Task: estimate the DFT (LDA) result for trigonal CdSnSeO6 (P312).
Answer: formation energy -1.32 eV/atom

Q: What does DFT-r2SCAN give for tetragonal CaNiN (P42/mmc)?
A: The formation energy is -0.78 eV/atom.

Task: estimate the TPSS result for tetragonal W2IrPt (P4/mmm) (remark: doubtful: it includes the strain energy of another functional's geometry).
Answer: formation energy -0.24 eV/atom

Q: What does r²SCAN+D3(BJ)+SOC give for tetragonal CsAgI2 (P4/nmm)?
A: The formation energy is -1.20 eV/atom.

Q: What does DFT-r2SCAN give for MgZnO2 (P3m1)?
A: The formation energy is -2.30 eV/atom.

Q: What does TM give for monoclinic ZrW2SSe5 (Cm) (remark: doubtful: it includes the strain energy of another functional's geometry)?
A: The formation energy is -0.75 eV/atom.

Task: estimate the mBEEF result for tetragonal W5TaAl2 (P-4m2).
Answer: formation energy -0.14 eV/atom

Q: What does PET-OMat-S (machine-learned potential) give for SrMg5 (P6/mmm)?
A: The formation energy is -0.05 eV/atom.

Task: estimate the MACE-MPA-0 (machine-learned potential) result for orthorhombic Mg3MnFe2Pt6 (Cmmm) (remark: not the ground state).
Answer: formation energy -0.56 eV/atom

Q: What does DFT-PBEsol give for monoclinic Co2CuAl3 (C2/m)?
A: The formation energy is -0.47 eV/atom.

Q: What does DFT-PBEsol give for orthorhombic In2Al3As3P2 (Imm2)?
A: The formation energy is -0.35 eV/atom.

Q: What does AM05 give for tetragonal HfNbAs (P4/nmm) (remark: doubtful: it includes the strain energy of another functional's geometry)?
A: The formation energy is -0.76 eV/atom.

Q: What does DFT-HSE06 give for cubic Cu2Ge (Fm-3m)?
A: The formation energy is 0.16 eV/atom.

Q: What does TM give for MgLaZn2In (I-4m2) (remark: doubtful: the cell isn't fully relaxed)?
A: The formation energy is -0.36 eV/atom.

Task: estimate the DFT-r2SCAN result for tetragonal Sc2CrN3 (I4/mmm) (remark: not the ground state).
Answer: formation energy -1.70 eV/atom

Q: What does r²SCAN+SOC give for hexagonal Sc3Ru3BP2 (P-62m) (remark: doubtful: it includes the strain energy of another functional's geometry)?
A: The formation energy is -1.16 eV/atom.